DFT results

Compound & System & Theory & Remark & Cl 2p3/2 binding energy shift relative to Cl bonded to Si in gas-phase SiCl$_4$ [eV] \\
\hline
(-111) face of monoclinic-phase HfO$_2$ hydroxylated to 2.3 terminal and 2.3 bridging OH nm⁻² with 2.3 coadsorbed H$_2$O nm⁻² & Cl atom (in Cl3Si; bonded to Si, and to Hf of the surface; one of 2 alike) of reacted SiCl4 (split into Cl3Si (on Hf and O) and Cl (with no bond to the surface)), θ = 0.76 nm⁻² & PBEsol ΔSCF on r2SCAN+rVV10 geometries & not checked against measurements; other products may be lower & -2.60 \\